Formula  Space group  Functional  DD-r²SCANH direct–fundamental gap difference Eg,dir − Eg [eV]
tetragonal lead(II) titanate  P4mm  DD-r2SCANH with spin-orbit coupling  0.80